DFT results

- ZrSbSe (Immm): HSE06+D3 net magnetic moment μ 0.00 Bohr magnetons per atom
- Mn2Pt5Ga (Pbam): r²SCAN net magnetic moment μ 0.00 Bohr magnetons per atom
- AgMnAs2O7 (C2): HSE06 net magnetic moment μ 0.00 Bohr magnetons per atom
- ordered InAs0.75P0.25 (P-43m): r2SCAN+rVV10 net magnetic moment μ 0.00 Bohr magnetons per atom
- tetragonal chromium monoboride: r²SCAN (remark: the magnetic order is undecided) net magnetic moment μ 0.00 Bohr magnetons per atom
- Ti3Se (I-4): r²SCAN net magnetic moment μ 0.00 Bohr magnetons per atom
- lead zirconate titanate 50/50 (P4mm): r²SCAN net magnetic moment μ 0.00 Bohr magnetons per atom
- Ba8V7O22 (R-3m): r²SCAN net magnetic moment μ 0.03 Bohr magnetons per atom
- CrNi3Sb4 (P-3m1): r²SCAN (remark: the magnetic order is undecided) net magnetic moment μ 0.46 Bohr magnetons per atom
- P2O3F4 (Cmcm): HSE06+D3 net magnetic moment μ 0.00 Bohr magnetons per atom
- Cu2C3N6H6Br2 (P21/m): r2SCAN+rVV10 net magnetic moment μ 0.00 Bohr magnetons per atom
- AgHg2InSe4 (I-42m): r2SCAN+rVV10 net magnetic moment μ 0.00 Bohr magnetons per atom
- rubidium cyanamide (C2/m): r²SCAN net magnetic moment μ 0.00 Bohr magnetons per atom
- BaBe2N2 (I4/mcm): r2SCAN+rVV10 net magnetic moment μ 0.00 Bohr magnetons per atom
- TaMn2Pt9 (P4/mmm): r²SCAN net magnetic moment μ 0.77 Bohr magnetons per atom
- Bi3CuO6 (P2/m): r2SCAN+U net magnetic moment μ 0.00 Bohr magnetons per atom